DFT results

Formula, System, Functional, Remark, "dTS(Zr–S), reacting atoms [Å]", "dTS(Zr–Cl), reacting atoms [Å]", "dTS(Cl–W), reacting atoms [Å]", "dTS(S–W), reacting atoms [Å]"
bare W(110) surface, "reaction [C4H9S]* + ZrCl4 → Cl* + [C4H9S]ZrCl3* at a full inhibitor layer of butanethiol (bound by BuSH → C4H9S* + ½ H2; 6.1 per nm²), less one molecule per cell,, 1.48 nm² of surface per supercell", r2SCAN+rVV10, the reference layer relaxed to a lower form, 2.69, 2.62, 3.29, 3.04